## Rb2IBrF2 in Cmcm, #63
HSE06 results
density: 3.900 g/cc
nearest-neighbor distance averaged over all atoms: 2.608 angstrom
a: 5.835 angstrom
cell length b: 20.72 angstrom
unit cell dimension c: 5.857 angstrom
mean bond length at the I site for 2-fold coordination: 2.473 angstrom

## Ir-Co-Au compound Ir10CoAu in C2/m, #12
r2SCAN results
volume: 14.3 Å³ per atom